Q: What does PBEsol give for Co3AgCu4 (Pmm2) (on the lattice of Pt3AgCu4)?
A: The magnetization M is 0.64 Bohr magnetons per atom.

Q: What does PBEsol give for Zr6C2O (P4_2/mnm)?
A: The lowest q = 0 optical phonon frequency ν_opt (minus sign if imaginary) is 55.87 1/cm.